Computed values

Mg diffusion along the Σ11 [11̄0] symmetric tilt boundary with a (113) boundary plane in fcc Rh by DFT-PBEsol (remark: the same calculation in r2SCAN missed its lab check) -> migration energy of the substitutional magnesium–rhodium vacancy complex along [11̄0] 1.43 eV, migration energy of the substitutional magnesium–rhodium vacancy complex along [332̄] 2.30 eV